DFT results

According to r2SCAN+rVV10, the reaction HfCl4 → HfCl3* + Cl* at a full inhibitor layer of methanethiol (bound by MeSH → CH3S* + ½ H2; 8.1 per nm²), less one molecule per cell, on clean W(110) surface (simulation cell cross-section 1.48 nm²) (remark: an unconfirmed saddle; other bonds change too; the inhibitors move aside, over an unknown barrier; the reference layer relaxed to a lower form) has a reacting Hf–Cl bond distance at the saddle point of 3.68 angstrom and a reacting Cl–W bond distance at the saddle point of 2.56 angstrom.
At the RPBE//rev-vdW-DF2 level, SiHI_ads → SiI_ads + H_ads on silicon-terminated CoSi₂(111) shows an ETS − EIS, with the adsorbed reactant as initial state of 0.86 eV.
At the transition-state theory on PBEsol level, a single rhodium adatom on two pseudomorphic layers of Co on Rh(111) (remark: not checked against measurements; it's partly embedded in the top layer; the added element's arrangement is assumed; the prefactor is assumed, and may be tenfold off) shows a jump rate per path along the easiest diffusion direction at 25 °C of 160000 s⁻¹, a jump rate per path along the easiest diffusion direction at 100 °C of 6.7e+06 s⁻¹, a jump rate per path along the easiest diffusion direction at 250 °C of 5.2e+08 s⁻¹ and a jump rate per path along the easiest diffusion direction at 400 °C of 6.1e+09 s⁻¹.
At the HSE06 level, Sn₃Mg₅K₂ [No. 139] (relaxed using the r2SCAN functional) shows a product of bulk resistivity and electron mean free path for current along a, with constant mean free path of 61.2 ×10⁻¹⁶ Ω m², a ρ₀λ product along c (constant mean free path approximation) of 484 ×10⁻¹⁶ Ω m² and a resistivity × mean free path (constant MFP, based on direction-averaged conductivity) of 86.4 ×10⁻¹⁶ Ω m².
According to rev-vdW-DF2, the cyclo-CCCH₂CH₂CH(O)CH adsorption structure on Ru(0001) has an adsorbate net charge from Bader charge analysis of -1.16 e, a ΔΦ (after minus before adsorption) at one adsorbate per 1.02 nm² of -0.96 eV and a highest harmonic wavenumber of the adsorbate of 3034 cm-1.
At the PBEsol level, wurtzite GaN doped with 16.7% Nd on the cation sites (0 GPa, Ga₄₀Nd₈N₄₈ quasirandom supercell, single configuration, one polar domain) (remark: not checked against measurements) shows a stiffness matrix element C11 of 259 GPa, a stiffness matrix element C12 of 121 GPa, a stiffness matrix element C13 of 104 GPa, a stiffness matrix element C33 of 272 GPa and a stiffness matrix element C44 of 66 GPa.
According to RPBE-D3//r2SCAN+rVV10, trisilylamine adsorbed on hydroxylated monoclinic ZrO2(-111), with 4.5 bridging OH per nm² (0.75 intact molecules per nm²) (remark: not checked against measurements) has a ΔE_ads (negative means binding) of -1.03 eV.
At the HSE06 + Boltzmann transport with a constant mean free path level, IrAl₃ [No. 194] (relaxed using the r2SCAN functional) (remark: the same calculation in r2SCAN missed its lab check) shows a Hall carrier concentration nH at 295 K (from the magnitude of the mean RH) of 3.88 ×10²² cm⁻³ and a Hall mobility per nanometre of carrier mean free path (T = 295 K) of 0.559 cm2/V·s.
According to HSE06 on r2SCAN geometries, the coherent twin boundary on (111) in InAs [F-43m] (a rotation twin, under 2% tensile biaxial strain in the plane) (remark: the cell has little or no gap) has a change in electron potential energy across the fault in the direction of the cation face of 0.022 eV.
At the TASK level, an O vacancy near the interface of amorphous SiO2 on amorphous InGaZnO4 (model 2) (3.2 Å into the amorphous InGaZnO4 from interface 1, at a site bonded to 2 Ga + 1 Zn) (remark: one site in one model; shallow levels aren't counted; a nearby site is lower; a lower state of another sort isn't counted; a lower structure may be missing) shows a stable charge state q at EF = EV (amorphous InGaZnO₄) of 2 e and a stable charge state at the CBM of amorphous InGaZnO₄ of 0.00 e.
According to r2SCAN+rVV10//rev-vdW-DF2, adsorbed HCHO on Al-terminated RuAl(100) (remark: the same calculation in rev-vdW-DF2 missed its lab check on binding energies) has a harmonic ΔG_ads at 200 °C, 10 Pa of -0.58 eV, a harmonic ΔG_ads at 300 °C, 10 Pa of -0.33 eV and a harmonic ΔG_ads at 400 °C, 10 Pa of -0.08 eV.
According to PBE0-D3(BJ)//ωB97X-D3(BJ), the gas-phase dissociative ionization e⁻ + AlCl2(OEt) → AlCl(OEt) + Cl⁺ + 2 e⁻ (remark: not checked against measurements) has a thermochemical reaction threshold ΔE(0 K) of 17.87 eV.